DFT results

With r2SCAN, we obtain for SbSc3Te2 (space group R-3m) a Wulff-averaged surface energy of 0.70 J/m², a fraction of the Wulff shape covered by the predominant {hkl} family of 49 %, a flatness of the Wulff polyhedron of 1, a crystal elongation from the Wulff construction of 1.17, a sphericity of the Wulff shape of 0.91 and a formation energy E_f of 5 nm NPs of -1.148 eV per atom.
With r²SCAN+U, we obtain for chromium orthovanadate-III (element: O, face: (0 1 0)) an E_f(V_O) at the surface of 3.10 eV.
With r2SCAN, we obtain for Sr23LuZr4O32 (strontium lutetium zirconium oxide) (space group Cmmm) a crystallographic density Dx of 4.93 g/cc, an E_hull (compound itself excluded from the hull) of 44 meV/atom, a cohesive energy (E_coh) of 5.81 eV per atom and a N(EF) of 0.14 per eV per atom.
Calculations on Zn2TiO4 (space group P4322) with an optimally tuned hybrid (PBE-based) yield an optimally tuned αSR of 23.6 % and a WF spread Ω for the orbital used to tune the hybrid of 1.06 Å².